{"formula": "beta-Si3N4", "sg": "P63/m", "case": "vacancy of N next to interstitial H, in its lowest form at each charge", "xc": "DD-r2SCAN", "remark": "not checked against measurements", "relaxation volume (charge +2, Fermi level at the valence band top) [Å³]": 3.0, "relaxation volume (charge +2, Fermi level at the conduction band bottom) [Å³]": 7.5, "slope of the formation energy with tensile biaxial strain in the (001) plane (charge +2, Fermi level at the valence band top) [meV/%]": -157, "slope of the formation energy with tensile strain under uniaxial stress along [100] (charge +2, Fermi level at the valence band top, minimum over orientations) [meV/%]": -59, "slope of the formation energy with tensile strain under uniaxial stress along [100] (charge +2, Fermi level at the valence band top, maximum over orientations) [meV/%]": -18}